Calculated properties

According to DFT-LDA, the (100) surface of ZrTiO4 (zirconium titanate) in P2_1, no. 4 (d_slab = 14.5 Å) has a mean distance to the nearest neighbour of 1.944 Å, a distance between the film's outermost nuclei of 13.85 Å and a shortest distance between two atoms of 1.774 Å. According to GGA-PBE, the (110) AuInSn surface in I4mm, no. 107 (d_slab = 4.7 Å) has a mean distance to the nearest neighbour of 2.953 Å, a distance between the film's outermost nuclei of 2.541 Å and a shortest distance between two atoms of 2.940 Å. According to GGA-PBEsol, the (11-20) surface of BaPtZnGa in R3m (4.4 Å film) has a mean distance to the nearest neighbour of 2.664 Å, a distance between the film's outermost nuclei of 2.904 Å and a shortest distance between two atoms of 2.462 Å. According to PBE+D3(BJ), a two-dimensional crystal of MgPbO2 in P4mm, no. 99 (4L) has a mean distance to the nearest neighbour of 2.099 Å, a height between the outermost atoms of 14.78 Å and a mean spacing of the layers of 4.403 Å. At the GGA-PBEsol level, the (100) Si2CN4 surface in Aea2, no. 41 (d_slab = 13.8 Å) shows a mean distance to the nearest neighbour of 1.490 Å, a distance between the film's outermost nuclei of 12.25 Å and a shortest distance between two atoms of 1.199 Å. According to GGA-PBEsol, the (10-10) hexagonal close-packed ruthenium metal surface (d_slab = 4.7 Å) has a mean distance to the nearest neighbour of 2.560 Å, a distance between the film's outermost nuclei of 2.810 Å and a shortest distance between two atoms of 2.560 Å. According to GGA-PBEsol, the (110) CoTi surface in Pm-3m, no. 221 (d_slab = 12.5 Å) has a mean distance to the nearest neighbour of 2.479 Å, a distance between the film's outermost nuclei of 10.51 Å and a shortest distance between two atoms of 2.352 Å. According to GGA-PBE, the (101) surface of BaMn2As2 in I4/mmm (7.5 Å film) (remark: not the ground state) has a mean distance to the nearest neighbour of 2.561 Å, a distance between the film's outermost nuclei of 6.455 Å and a shortest distance between two atoms of 2.346 Å. According to GGA-PBEsol, a (11-20) film of InGaPAs (about 8 Å thick (on the ordered crystal's own axes), with N for the outermost As) has a mean distance to the nearest neighbour of 2.193 Å, a height between the outermost atoms of 6.011 Å and a distance from a replaced site to the nearest atom of the rest of the film of 1.849 Å. According to r²SCAN, the (010) PbSnS2 surface in Amm2, no. 38 (d_slab = 4.1 Å) has a mean distance to the nearest neighbour of 2.619 Å, a distance between the film's outermost nuclei of 3.501 Å and a shortest distance between two atoms of 2.550 Å. At the GGA-PBE level, the (11-20) In2CS surface in R3m, no. 160 (d_slab = 3.8 Å) shows a mean distance to the nearest neighbour of 2.234 Å, a distance between the film's outermost nuclei of 2.210 Å and a shortest distance between two atoms of 2.140 Å. According to GGA-PBEsol, the (001) CuAl4 surface in I4/m, no. 87 (d_slab = 7.9 Å) has a mean distance to the nearest neighbour of 2.613 Å, a distance between the film's outermost nuclei of 6.343 Å and a shortest distance between two atoms of 2.545 Å.